DFT results

stannic oxide (SnO$_2$), (001) slab, about 8 Å thick | PBE | CBM depth below vacuum: 5.95 eV
AlGa$_4$P$_5$ (Imm2), (100) slab, 7.8 Å film | HSE06@PBE | CBM depth below vacuum: 3.88 eV
zinc-blende gallium(III) nitride, (110) slab, 4.8 Å film | PBE | CBM depth below vacuum: 4.26 eV; vs expt.: GaN (P63mc): electron affinity 4.11 eV (n-type)
naquite (iron monosilicide), (001) slab, 4.5 Å film | PBE (remark: doubtful) | CBM depth below vacuum: 4.59 eV
PbBrI (R3m), sheet, 1 layer | vdW-DF-cx (remark: doubtful) | CBM depth below vacuum: 3.89 eV
AlGaLi$_2$O$_4$ (C2/m), (010) slab, 7.2 Å film | PBEsol+D3(BJ) | CBM depth below vacuum: 3.31 eV
germanium(IV) nitride (Ge$_3$N$_4$), (0001) slab, about 8 Å thick, with P for the outermost N | PBEsol | CBM depth below vacuum: 4.83 eV
diaspore (HAlO2) (Pnma), (110) surface, 6.9 Å film | HSE06 | CBM depth below vacuum: 2.37 eV
O1-nickel(IV) oxide, freestanding sheet, 2 layers | vdW-DF | CBM depth below vacuum: 7.38 eV
Li$_2$O$_6$SbTa (R$\bar{3}$), (11$\bar{2}$0) slab, 7.8 Å film | PW91 | CBM depth below vacuum: 5.15 eV
Br$_6$Mg$_2$Sn, neutral Sn antisite on the Mg site in a sheet, 27-atom cell | PBE | CBM depth below vacuum: 3.54 eV
Sn2S3Se (Pmc21), sheet, 1 layer | LDA (remark: doubtful) | CBM depth below vacuum: 5.66 eV
Sb$_2$Se$_2$Te (R3m), freestanding sheet, 1 layer | LDA (remark: doubtful) | CBM depth below vacuum: 4.25 eV
As$_4$CdIn$_4$S (R3m), (11$\bar{2}$0) slab, 6.5 Å film | r2SCAN+D3(BJ) | CBM depth below vacuum: 4.28 eV
BInP$_2$ (R3m), (11$\bar{2}$0) slab, 3.7 Å film | revPBE+D3(BJ) | CBM depth below vacuum: 4.12 eV
AlIn$_2$P$_3$ (Cc), (010) slab, 12.2 Å film | PBEsol | CBM depth below vacuum: 4.24 eV
AlGaP$_2$ (P3m1), (11$\bar{2}$0) slab, 5.8 Å film | HSE06@PBE | CBM depth below vacuum: 4.34 eV
Ge3SSeTe(11-20) surface (P3m1), 7.9 Å film | HSE06 | CBM depth below vacuum: 3.86 eV
dicalcium nitride hydride (Ca$_2$NH) (P$\bar{3}$m1), (10$\bar{1}$0) slab, 12.0 Å film | PBEsol | CBM depth below vacuum: 1.35 eV
Pb$_4$SSe$_2$Te (I4/mmm), (100) slab, 15.4 Å film | r2SCAN+rVV10 | CBM depth below vacuum: 3.80 eV
hexagonal lanthanum(III) oxide, (10$\bar{1}$1) slab, 8.9 Å film | HSE06@PBE | CBM depth below vacuum: 0.95 eV; vs expt.: La2O3 (P-3m1): electron affinity 1.9 eV
MoSTe, freestanding sheet | LAK (remark: doubtful) | CBM depth below vacuum: 4.93 eV
wurtzite zinc telluride (P6$_3$mc), (10$\bar{1}$0) slab, 3.7 Å film | HSE06@PBE | CBM depth below vacuum: 2.79 eV; vs expt.: ZnTe (F-43m): electron affinity 3.5 eV (300 K)
In2AlAs3 (I-4m2), (100) surface, 10.5 Å film | PBEsol | CBM depth below vacuum: 4.29 eV